Simulation summary

Co2Pd3Si10 (I4/mmm)
functional: SevenNet-l3i5 (machine-learned potential)
remark: doubtful: it relaxed to a cell whose proportions differ from the given one's by over 8%; without LO-TO splitting
top zone-centre optical mode: 394 1/cm